First-principles data

| Formula | Symmetry | System | Method | Remark | Average DOS within approximately ±0.2 eV of the Fermi level [states/eV per atom] |
|---|---|---|---|---|---|
| Al5N2P2Sb | R3m | [11-20] axis strained by +2.25%, remaining dimensions unchanged | r2SCAN+SOC | doubtful | 0.155 |